Simulation summary

## tetragonal ordered Cs₀.₅Li₀.₅Al₂SbTe₂ (space group #119), temperature: 300, doping: 20
r²SCAN's bands with HSE06's correction to the gap (with spin-orbit coupling) results
calculated bandgap including spin-orbit coupling (negative if the bands overlap): 1.63 eV